{"compound": "cadmium thiogallate (Ga2CdS4)", "method": "HSEsol", "total magnetic moment per atom [μ_B/atom]": 0.0}
{"compound": "TcVCl6", "space_group": "P31m", "method": "r2SCAN+rVV10", "total magnetic moment per atom [μ_B/atom]": 0.0}
{"compound": "SnK2As2S6", "space_group": "P-3", "method": "PBE", "total magnetic moment per atom [μ_B/atom]": 0.0}
{"compound": "Na6Si2O7", "space_group": "P1", "method": "LDA", "total magnetic moment per atom [μ_B/atom]": 0.0}
{"compound": "Ta3Nb4B2C6", "space_group": "R-3m", "method": "r²SCAN", "total magnetic moment per atom [μ_B/atom]": 0.0}
{"compound": "ZnCsSb2", "space_group": "I4/mmm", "method": "r2SCAN+rVV10", "total magnetic moment per atom [μ_B/atom]": 0.0}
{"compound": "Au2Ho3", "space_group": "P4/mbm", "method": "r²SCAN", "remark": "4f moments left out", "total magnetic moment per atom [μ_B/atom]": 0.0}
{"compound": "ZrNi3H4", "space_group": "Pmn21", "method": "r²SCAN", "total magnetic moment per atom [μ_B/atom]": 0.0}
{"compound": "GdKTe4", "space_group": "P4/nbm", "method": "PBE", "total magnetic moment per atom [μ_B/atom]": 0.0}
{"compound": "CrCsF4", "space_group": "Cmcm", "method": "r2SCAN+U", "total magnetic moment per atom [μ_B/atom]": 0.5}
{"compound": "ZnAc2Rb2Te5", "space_group": "Cmcm", "method": "r2SCAN+rVV10", "total magnetic moment per atom [μ_B/atom]": 0.0}
{"compound": "PbRuO4B", "space_group": "Pnma", "method": "r²SCAN", "total magnetic moment per atom [μ_B/atom]": 0.1}
{"compound": "TiC2", "space_group": "P6/mmm", "method": "PBE", "total magnetic moment per atom [μ_B/atom]": 0.0}
{"compound": "LiBaN", "space_group": "R-3m", "method": "rev-vdW-DF2", "total magnetic moment per atom [μ_B/atom]": 0.0}
{"compound": "Fe2Ba2O5", "space_group": "R-3m", "method": "r2SCAN+U", "total magnetic moment per atom [μ_B/atom]": 0.0}
{"compound": "Fe9Sr3O16", "space_group": "Cm", "method": "r²SCAN", "total magnetic moment per atom [μ_B/atom]": 0.5}